La2AuGa (P21/m)
functional: r2SCAN
hyperbolic window width: 0.00 eV
average interband ε₂ between 800 and 2500 nm: 37

Y2Zn3Sn (Fmmm)
functional: r2SCAN
ħω_p: 3.48 eV
RMS Fermi velocity: 4.27 ×10⁵ m/s
ρ_0 × λ: 18.8 ×10⁻¹⁶ Ω m²
minimum plasma frequency: 3.13 eV
maximum plasma energy ħω_p: 3.71 eV
ρλ product along the best axis: 16.0 ×10⁻¹⁶ Ω m²

Zr2Cr3Mn (C2/m)
functional: r2SCAN
ħω_p: 2.81 eV
RMS Fermi velocity: 2.72 ×10⁵ m/s
ρ_0 × λ: 18.0 ×10⁻¹⁶ Ω m²
minimum plasma frequency: 2.49 eV
maximum plasma energy ħω_p: 2.98 eV
ρλ product along the best axis: 16.4 ×10⁻¹⁶ Ω m²

Nb2WGa2 (P4/mbm)
functional: r2SCAN
mean Nb Bader volume: 14.8 Å^3
mean W Bader volume: 20.0 Å^3
mean Ga Bader volume: 15.4 Å^3

Ba2Sr3Ca6 (Immm)
functional: r2SCAN
nearest-neighbour Ca–Ca distance: 3.88 Å
shortest Sr–Ca distance: 4.02 Å
nearest-neighbour Ba–Ba distance: 4.18 Å

Na2GeTeO6 (P-31c)
functional: r2SCAN shifted to the HSE06 gap
n_∞: 1.75
electronic dielectric constant: 3.08
n at 589 nm: 1.78
optical anisotropy Δn in the long-wavelength limit: 0.063
birefringence Δn at 589 nm: 0.068
V-number: 46

MgMn2(PO4)2 (Amm2)
functional: r2SCAN+U
per-atom electron population of the occupied Mn(3d) states: 5.2
centre of gravity of the occupied Mn 3d states with respect to the top of the valence band: -2.12 eV
per-atom electron population of the occupied P(3p) states: 1.1
centre of gravity of the occupied P 3p states with respect to the top of the valence band: -6.31 eV
per-atom electron population of the occupied O(2p) states: 5.1
centre of gravity of the occupied O 2p states with respect to the top of the valence band: -4.11 eV

Ca3PtAg2 (Cmmm)
functional: r2SCAN
colour parameter L*: 84
a* value: 1
b* (CIELAB color): 12
C*_ab: 12

Ti2Fe2Ir2InGa (P-4m2)
functional: r2SCAN
shortest Ir–Ga distance: 2.61 Å
shortest Ti–Ir distance: 2.61 Å
shortest Ti–Fe distance: 2.63 Å
shortest Fe–In distance: 2.71 Å

RbCrP2Se5S2 (C2)
functional: r2SCAN+rVV10 shifted to the HSE06 gap
n_∞: 2.47
electronic dielectric constant: 6.09
n at 589 nm: 2.71
optical anisotropy Δn in the long-wavelength limit: 0.233
birefringence Δn at 589 nm: 0.354
absorption threshold for vertical transitions at α = 1 μm⁻¹: 2.59 eV

GdAg3Cl6 (C2)
functional: r2SCAN+rVV10
electron effective mass for density of states calculations: 33 m0
effective DOS N_c (T = 300 K): 4.7e+21 cm^-3
energy difference from the first conduction band to the next with the same spin: 0.06 eV
absolute energy difference between the majority- and minority-spin conduction band edges: 0.25 eV
hole mass: 1.7 m0
hole density-of-states effective mass: 8.4 m0

Ca2NF (R3m)
functional: r2SCAN
avg. Bader charge (Ca): 1.44 e
avg. Bader charge (N): -1.98 e
avg. Bader charge (F): -0.90 e